clean (111) surface of iridium, O atom (bonded to 3 Ir of the surface) of the adsorbed product of the step OH* → O* + H* (earlier: OH is adsorbed alone), coverage = 0.98/nm2 / r²SCAN+rVV10 (remark: the product may have lower forms) / d_min(O_ads–Ir_surf): 2.03 Å / longest adsorbate–surface O–Ir bond: 2.04 Å / vertical offset Δz from the highest non-H atom of the pre-adsorption surface: 1.3 Å